alpha-TiCl3 (R-3), Sn_{Ti} center, 25% Sn | LDA | density of states within about 0.4 eV of the Fermi level 0.557 states/eV per atom | spin polarisation near the Fermi level 70.43 % | net spin moment of the cell 1.965 μB | largest spin moment on one atom 1.072 μB
hcp Cd(10-10) surface, 12.7 Å film | r²SCAN+rVV10 (remark: doubtful) | density of states within about 0.2 eV of the Fermi level 0.360 states/eV per atom
P2 Pt1 Se6 Sn1 (C2) | rev-vdW-DF2 | hole mass (harmonic mean over directions) 1.967 m_e
ordered Ta0.5Nb0.5As(010) surface (Imm2), 6.9 Å film | PBEsol | surface energy 2.48 J/m2